Simulation summary

HSE06 gives a lanthanum-site vacancy in A-type lanthana (N↑ − N↓ equivalent to 1 μB at q = -2 and 0 μB at q = -3) (remark: one charge is never the lowest (negative U)) a trap level Et − Ev (2-/3-) of 0.96 eV and a trap depth Ec − Et (2-/3-) of 4.28 eV.
DD-RSH-CAM gives an arsenic interstitial in zinc-blende GeSi (space group F-43m) (remark: a lower state may be missing; this method missed its lab check) a trap level Et − Ev (+/0) of 0.49 eV, a trap depth Ec − Et (+/0) of 0.52 eV, a trap level Et − Ev (0/-) of 0.73 eV and a trap depth Ec − Et (0/-) of 0.28 eV.
rev-vdW-DF2 predicts that Na on Sn's site in free-standing monolayer 1T-SnS2 (remark: the same atoms are lower as another defect; such values missed their lab check) has a trap level Et − Ev (0/-) of 1.05 eV, a trap depth Ec − Et (0/-) of 0.44 eV and a (0/-1) charge transition level relative to the vacuum level of -5.90 eV.
HISS predicts that gallium at a substitutional site complexed with platinum at a substitutional site in diamond cubic silicon (space group Fd-3m) (N↑ − N↓ equivalent to 1 μB at q = 0 and 0 μB at q = -1) (remark: the spin is unsure; this method missed its lab check) has a trap level Et − Ev (0/-) of 0.91 eV and a trap depth Ec − Et (0/-) of 0.51 eV.
HSE06 predicts that Cl_S in free-standing puckered monolayer SnS (remark: the defect holds the carrier little better than the perfect sheet does; an unsure charge correction; such values missed their lab check) has a trap level Et − Ev (-/2-) of 2.65 eV, a trap depth Ec − Et (-/2-) of -0.42 eV and a (-1/-2) charge transition level relative to the vacuum level of -2.56 eV.
DD-RSH-CAM gives a boron dopant on a scandium site in cubic scandia (at the 24d position, 6 × O at ⟨d⟩ = 2.12 Å) (remark: a charge may not be stable; the host's gap may be too wide) a trap level Et − Ev (+/0) of 2.11 eV and a trap depth Ec − Et (+/0) of 5.16 eV.
DD-RSH-CAM gives interstitial Ti in 4H-SiC (space group P63mc) (remark: a lower state may be missing; less sure for a partly filled d or f shell; this method missed its lab check) a trap level Et − Ev (4+/3+) of 0.32 eV, a trap depth Ec − Et (4+/3+) of 3.02 eV, a trap level Et − Ev (3+/2+) of 0.85 eV, a trap depth Ec − Et (3+/2+) of 2.49 eV, a trap level Et − Ev (2+/+) of 2.08 eV and a trap depth Ec − Et (2+/+) of 1.26 eV.
r2SCAN with HSE06 band edges gives an indium dopant on a strontium site in cubic perovskite STO (remark: the host's gap is unsure; this method missed its lab check) a trap level Et − Ev (+/-) of 2.89 eV and a trap depth Ec − Et (+/-) of 0.44 eV.